Calculations on Ga substituting for Ge in Sr2Ni2SiGe (Pmm2) (1 in 4) with PET-OMat-S (machine-learned potential) yield a ΔE_sub of 0.47 eV.
Calculations on substitutional nitrogen on the sulfur site (NS) in Cu1 Li5 O2 S1 (P4/mmm, #123) (substituted fraction x = 1/4) with SevenNet-0 (machine-learned potential) yield a ΔE_sub of 3.46 eV.